Simulation summary

- In3(PO4)2 (I-43d), Cl on O's site, site 48e at 0.04 0.38 0.13, in the growth that favours it most: r2SCAN with HSE06 band edges defect formation energy ΔH_D,q (q = +1, E_F = E_V) -0.60 eV, defect formation energy ΔH_D,q (q = -1, E_F = E_V) 5.19 eV
- delafossite CuAlO2 (R-3m), interstitial O: r2SCAN with HSE06 band edges (+/0) charge transition level above the VBM 0.87 eV, (+/0) charge transition level below the CBM 2.62 eV, (0/-) charge transition level above the VBM 2.08 eV, (0/-) charge transition level below the CBM 1.40 eV, (-/2-) charge transition level above the VBM 2.62 eV, (-/2-) charge transition level below the CBM 0.86 eV